At the r2SCAN+SOC level, CaAuO2 [C2/m, No. 12] shows a valence-band spin-splitting energy of 0.00 meV, a valence-band spin-splitting strength αv of 0.00 eV Å, a conduction-band spin splitting of 0.00 meV and a CB spin-splitting coefficient α of 0.00 eV Å.

According to r2SCAN+SOC, BePtF6 [R-3, No. 148] has a valence-band spin-splitting energy of 0.00 meV, a valence-band spin-splitting strength αv of 0.00 eV Å, a conduction-band spin splitting of 0.00 meV and a CB spin-splitting coefficient α of 0.00 eV Å.

At the r2SCAN+SOC level, C14H18N4O12Zn [P-1, No. 2] shows a valence-band spin-splitting energy of 0.00 meV, a valence-band spin-splitting strength αv of 0.00 eV Å, a conduction-band spin splitting of 0.00 meV and a CB spin-splitting coefficient α of 0.00 eV Å.

According to r2SCAN+SOC, P [Pm, No. 6] has a valence-band spin-splitting energy of 0.00 meV and a conduction-band spin splitting of 1 meV.

At the r2SCAN+SOC level, C13H16O3 [P2_1, No. 4] shows a valence-band spin-splitting energy of 0.00 meV and a conduction-band spin splitting of 0.00 meV.

At the r2SCAN+SOC level, ScGaTeO6 [P-31c] shows a valence-band spin-splitting energy of 0.00 meV, a valence-band spin-splitting strength αv of 0.00 eV Å, a conduction-band spin splitting of 0.00 meV and a CB spin-splitting coefficient α of 0.00 eV Å.

According to r2SCAN+SOC, Ba2TeSe [R3m, No. 160] has a valence-band spin-splitting energy of 12 meV, a valence-band spin-splitting strength αv of 0.23 eV Å and a conduction-band spin splitting of 0.00 meV.

According to r2SCAN+SOC, BiCu2InSe4 [I-42m, No. 121] has a valence-band spin-splitting energy of 37 meV, a conduction-band spin splitting of 220 meV and a CB spin-splitting coefficient α of 1.4 eV Å.

According to r2SCAN+SOC, TaAsO4 [Pnna, No. 52] has a valence-band spin-splitting energy of 0.00 meV, a valence-band spin-splitting strength αv of 0.00 eV Å, a conduction-band spin splitting of 0.00 meV and a CB spin-splitting coefficient α of 0.00 eV Å.

At the r2SCAN+SOC level, RbBe2RhF8 [R-3m, No. 166] shows a valence-band spin-splitting energy of 0.00 meV, a valence-band spin-splitting strength αv of 0.00 eV Å, a conduction-band spin splitting of 0.00 meV and a CB spin-splitting coefficient α of 0.00 eV Å.

According to r2SCAN+SOC, Nb3SeI3Cl4 [P3m1, No. 156] has a valence-band spin-splitting energy of 12 meV, a valence-band spin-splitting strength αv of 0.08 eV Å, a conduction-band spin splitting of 3 meV and a CB spin-splitting coefficient α of 0.07 eV Å.

At the r2SCAN+SOC level, raspite (PbWO4) [P2_1/c, No. 14] shows a valence-band spin-splitting energy of 0.00 meV, a valence-band spin-splitting strength αv of 0.00 eV Å, a conduction-band spin splitting of 0.00 meV and a CB spin-splitting coefficient α of 0.00 eV Å.